Computed values

Compound  Case  Method  Remark  E_vac(P+ face) − E_vac(P− face) [eV]
a free-standing (0001) film of 10 cation layers cut from wurtzite (P63mc) GaN  2×2 cell, with 3 × (OH⁻ added on the positive face and H⁺ added on the negative face) per 35 Å² cell  PBEsol on r²SCAN+rVV10 geometries  not checked against measurements; sensitive to the arrangement of H  3.00